Simulation summary

CsCl-type TlY in Pm3̄m | DFT (LDA) (remark: without LO-TO splitting) | maximum zone-center phonon frequency (no LO-TO splitting): 103 cm-1
ScNbS₄ in P2/c | optB88-vdW | formation enthalpy: -1.50 eV per atom